Simulation summary

rSCAN gives ditantalum silicide (Ta2Si) [I4/mcm, No. 140] (uniaxial strain ε = +2.4% along [100]) a volume of 16.2 Å³ per atom.

DFT (LDA) gives Bi2AgPO6 [P2/m, No. 10] a volume of 13.8 Å³ per atom.

DFT-PBEsol predicts that SnHfO4 [P-42_1m, No. 113] (superlattice, 2/2 stacking) has a volume of 12.3 Å³ per atom.

r²SCAN+D3(BJ) gives ZnLiH3 [R-3c, No. 167] a volume of 9.2 Å³ per atom.

r²SCAN+D3(BJ) gives CdK2GeSe4 [I-42m, No. 121] a volume of 26.9 Å³ per atom.

DFT-r2SCAN gives Al5P4As [Imm2, No. 44] (at a pressure of 2 GPa) a volume of 20.5 Å³ per atom.

optB88-vdW gives Zr2PdSb3 [P-4m2] a volume of 22.8 Å³ per atom.

PET-OMAD-S (machine-learned potential) gives TlCu2Mg3 [P4/mmm, No. 123] a volume of 17.9 Å³ per atom.

PET-OMat-S (machine-learned potential) predicts that KBeSb [P63/mmc] has a volume of 28.1 Å³ per atom.

DFT-HSE06 predicts that Cd5Se3Te2 [Imm2] (-0.8% biaxial strain in the (010) plane) has a volume of 31.1 Å³ per atom.

SCAN+rVV10 predicts that Sn2STe3 [Cm, No. 8] has a volume of 36.1 Å³ per atom.

DFT-r2SCAN predicts that CaZnAl [P4/nmm] has a volume of 22.6 Å³ per atom.

DFT-PBEsol predicts that CoFeMn2As8 [C2/m, No. 12] has a volume of 15.0 Å³ per atom.

DFT-r2SCAN gives In4NSb3 [Pmm2] a volume of 29.1 Å³ per atom.

DFT-r2SCAN predicts that BiAgLi2Br6 [R3, No. 146] has a volume of 27.6 Å³ per atom.

DFT-PBEsol gives Cd3PbSe2Te2 [Cm, No. 8] a volume of 26.0 Å³ per atom.